Sc3SiSe2 (Immm) by r2SCAN -> r2SCAN electron-phonon resistivity at 300 K in the lowest-resistivity direction 16.70 μΩ cm, resistivity anisotropy ρ_max/ρ_min (r2SCAN) 1.28, Ziman resistivity ρe-ph at T = 77 K (r²SCAN) 2.17 μΩ cm, temperature coefficient of the phonon-limited resistivity at 300 K in r2SCAN 0.385 % per K, Drude relaxation time at 300 K (r2SCAN) 16.5 fs, intraband plasma energy at the r2SCAN level 3.93 eV
PbTm3C (Pm-3m) by r2SCAN -> r2SCAN electron-phonon resistivity at 300 K in the lowest-resistivity direction 30.25 μΩ cm
Nb4SiC3 (P63/mmc) by r2SCAN -> r2SCAN electron-phonon resistivity at 300 K in the lowest-resistivity direction 37.24 μΩ cm
Tl2Au3Te2 (I213) by r2SCAN -> r2SCAN electron-phonon resistivity at 300 K in the lowest-resistivity direction 66.44 μΩ cm, resistivity anisotropy ρ_max/ρ_min (r2SCAN) 1.00, Ziman resistivity ρe-ph at T = 77 K (r²SCAN) 16.09 μΩ cm, temperature coefficient of the phonon-limited resistivity at 300 K in r2SCAN 0.336 % per K, Drude relaxation time at 300 K (r2SCAN) 7.5 fs, intraband plasma energy at the r2SCAN level 3.13 eV
L12 Ru3Nb (Pm-3m) by r2SCAN -> r2SCAN electron-phonon resistivity at 300 K in the lowest-resistivity direction 13.15 μΩ cm, resistivity anisotropy ρ_max/ρ_min (r2SCAN) 1.00, Ziman resistivity ρe-ph at T = 77 K (r²SCAN) 2.01 μΩ cm, temperature coefficient of the phonon-limited resistivity at 300 K in r2SCAN 0.361 % per K, Drude relaxation time at 300 K (r2SCAN) 5.7 fs, intraband plasma energy at the r2SCAN level 8.10 eV
ZnAgPr (Imm2) by r2SCAN -> r2SCAN electron-phonon resistivity at 300 K in the lowest-resistivity direction 47.49 μΩ cm
HoPtSn (P-62m) by r2SCAN -> r2SCAN electron-phonon resistivity at 300 K in the lowest-resistivity direction 18.89 μΩ cm
ZrReSi (P-62m) by r2SCAN -> r2SCAN electron-phonon resistivity at 300 K in the lowest-resistivity direction 26.65 μΩ cm